Within r2SCAN+rVV10, the reaction MoOCl3* + H2 → MoHCl3(OH)* on amorphous TiO2 with 4.1 OH nm⁻² after the reaction O-H* + MoOCl4 → O-MoOCl3* + HCl (supercell area of 1.46 nm²) (remark: one patch of a glass that a learned potential made) is found to have a Bader charge of the reacting Mo atom at the transition state of 2.47 e and a Bader charge of the reacting O atom at the transition state of -0.95 e.